DFT results

Si₂N₂O, Si recoil, in sinoite (c < b < a), an atom bonded to 3 N and 1 O in a 200-atom cell at 0 K, recoiling about 3° off a bond toward the bonded neighbour, 3° off-bond, 97° from the c axis, 0.1 Å from the O atom 1.6 Å ahead, one 32.6 eV recoil event by r2SCAN molecular dynamics => primary knock-on atom (PKA) kinetic energy E_k at a simulation time of 415.71 fs 0.04 eV
BN, N recoil, hexagonal BN structure, bonded to 3 B, 192-atom cell at 0 K, at r2SCAN+rVV10's lattice, kicked about 3° off [11-20], 33° from pointing at a bonded neighbour, on a line that passes 0.1 Å from the N atom 2.5 Å ahead, one trajectory after a recoil of 32.6 eV by r2SCAN molecular dynamics => primary knock-on atom (PKA) kinetic energy E_k at a simulation time of 2.66 fs 23.75 eV, primary knock-on atom (PKA) kinetic energy E_k at a simulation time of 3.76 fs 17.75 eV, primary knock-on atom (PKA) kinetic energy E_k at a simulation time of 5.64 fs 12.89 eV, primary knock-on atom (PKA) kinetic energy E_k at a simulation time of 7.93 fs 8.43 eV, primary knock-on atom (PKA) kinetic energy E_k at a simulation time of 11.66 fs 3.10 eV, primary knock-on atom (PKA) kinetic energy E_k at a simulation time of 17.36 fs 1.71 eV